First-principles data

Crystal & Method & Valence offset (film less substrate) [eV] & Conduction offset (film less substrate) [eV] \\
\hline
cubic antiperovskite Ca$_{3}$PN(110)/rhombohedral CaCN$_{2}$(01-12) stack & r2SCAN+rVV10 with HSE06 band edges & 3.28 & 0.0475 \\
tetragonal MgF$_{2}$(110)/tetragonal HfO$_{2}$(100) stack & r2SCAN+rVV10 with HSE06 band edges & -2.95 & 0.378 \\